Within PET-OMat-S (machine-learned potential), Sn4PbSe5 (I4/m, #87) is found to have a G_Hill of 22.05 GPa, an isotropic Young's modulus in the Voigt–Reuss–Hill (VRH) scheme of 57.11 GPa, a Hill-averaged Poisson ratio of 0.295, a longitudinal wave speed cL in a polycrystal of 3.462 km s⁻¹, a S-wave velocity of the polycrystalline material of 1.867 km s⁻¹ and a Debye temperature (elastic) of 203.7 K.